With r²SCAN+SOC, we obtain for electrons in Sr3Zr2O7 (I4/mmm) a 600 K Seebeck coefficient when doped to 1e+18 carriers per cubic centimeter of -558 μV/K, a 600 K Seebeck coefficient when doped to 1e+19 carriers per cubic centimeter of -360 μV/K, a 600 K Seebeck coefficient when doped to 1e+20 carriers per cubic centimeter of -171 μV/K and a 600 K Seebeck coefficient when doped to 1e+21 carriers per cubic centimeter of -44 μV/K.
With r²SCAN+SOC, we obtain for CB electrons in sanbornite (barium disilicate) a 600 K Seebeck coefficient when doped to 1e+18 carriers per cubic centimeter of -488 μV/K, a 600 K Seebeck coefficient when doped to 1e+19 carriers per cubic centimeter of -292 μV/K and a 600 K Seebeck coefficient when doped to 1e+20 carriers per cubic centimeter of -120 μV/K.